Simulation summary

ZrTi2Si3O12 (P1) by PBEsol (remark: doubtful: it includes the strain energy of another functional's geometry) → enthalpy of formation -2.97 eV/atom
Al7PAs6 (R3m), neutral Al antisite on the As site (site 4 of 6), 56 atoms/cell by PBE (remark: doubtful) → total spin magnetic moment of the cell 0.500 Bohr magnetons, largest single-site spin moment (m_max) 0.062 Bohr magnetons
Pt, (111) film, about 12 Å thick by PBEsol → vacuum work function 5.80 eV
Heusler TiFe2Sn (Fm-3m), (110) surface, 8.4 Å film by PBE (remark: doubtful) → surface formation energy 1.95 J/m2
Ga3AsSb2 (I-4m2), neutral Ga monovacancy (next to 4 Sb), 30-atom supercell, referenced to the pure elements by PBEsol+D3 (remark: doubtful: it includes the strain energy of another functional's geometry) → ΔE_f 2.03 eV
zinc-blende Si0.5Ge0.5 (F-43m), (110) facet, hydrogen-terminated film, 15.7 Å thick by PBEsol → VBM depth below vacuum 4.40 eV
indium gallium nitride InGa2N3 (P3m1) by PBE → unit cell dimension a 3.335 angstrom, length of lattice vector c 16.41 angstrom
Ga3As2Sb (Cc) by MACE-MPA-0+D3(BJ) (machine-learned potential) → V/N 24.7 Å³/atom
TiOTe (P3m1) by PBEsol → unit cell dimension a 3.295 angstrom, length of lattice vector c 5.940 angstrom
ordered ZnSi0.25Ge0.75N2 (P1) by PBEsol → directional harmonic mean hole mass ⟨1/m_h*⟩⁻¹ 0.609 m₀, enthalpy of mixing ΔH_mix from the Pna21 end members ZnGeN2 and ZnSiN2 3.708 meV per atom
ordered Sc0.875In0.125N (Cmmm) by PBE → unit cell dimension a 6.399 angstrom, unit cell dimension b 18.18 angstrom, length of lattice vector c 3.210 angstrom
Mn3Ir (P63/mmc), (10-10) surface, 4.5 Å film by PBE (remark: doubtful) → density of states within about 0.2 eV of the Fermi energy 1.498 states/eV per atom